DFT results

[DFT (r2SCAN)] ZnBeTe2 (#122), (102) slab: surface energy γ = 0.37 J/m^2
[DFT (r2SCAN)] Fe2Co3Ge (#164), (10-14) slab: surface energy γ = 2.20 J/m^2
[DFT (r2SCAN)] Sr2Rh2Al (#15), (110) slab: surface energy γ = 0.88 J/m^2
[DFT (r2SCAN)] Tl2Mn3S6 (C2/m), (001) surface: surface energy γ = 0.15 J/m^2
[r2SCAN+U] DyFeO3 (#221), (110) slab (remark: perhaps lowered by a distortion): surface energy γ = 0.60 J/m^2
[DFT (r2SCAN)] MgGe(BO3)2 (#148), (2-1-16) slab: surface energy γ = 1.19 J/m^2
[DFT (r2SCAN)] BeSiSb2 (I-42d), (112) surface (remark: may be polar): surface energy γ = 0.88 J/m^2
[DFT (r2SCAN)] Cr5B2P (I4/mcm), (213) surface: surface energy γ = 2.53 J/m^2
[r2SCAN+rVV10] Fe5Ir3 (#166), (0001) slab: surface energy γ = 2.67 J/m^2
[DFT (r2SCAN)] In2AsP (#115), (001) slab: surface energy γ = 0.85 J/m^2
[r2SCAN+rVV10] Mg5TeSe4 (#119), (100) slab: surface energy γ = 0.58 J/m^2
[r2SCAN+rVV10] Ni2RhS4 (Imma), (103) surface: surface energy γ = 1.13 J/m^2
[DFT (r2SCAN)] SrSi6N8 (#44), (301) slab: surface energy γ = 2.25 J/m^2
[DFT (r2SCAN)] Ca3SnTe4 (#166), (01-18) slab: surface energy γ = 0.30 J/m^2
[DFT (r2SCAN)] Sr2Sc2(B2O5)(BO3)2 (P-1), (010) surface: surface energy γ = 0.81 J/m^2
[DFT (r2SCAN)] V8N (P42/mnm), (100) surface: surface energy γ = 2.93 J/m^2